DFT results

DFT-HSE06 gives a Hf atom (bonded to 5 O at 1.98 to 2.05 Å; 2.9 Å from the defect's centre; 1.2 Å into the amorphous HfO2 from the interface) at an O vacancy with added 2 H (charge +4; 1.0 Å into the amorphous InGaZn4O7 from the interface) in a stack of a-HfO2-coated a-InGaZn4O7 (remark: one small model of the interface; includes a wider rearrangement of the stack; the passivant doesn't stay bonded at the defect) a net charge on Hf from ground-state IAO population analysis of 1.45 e.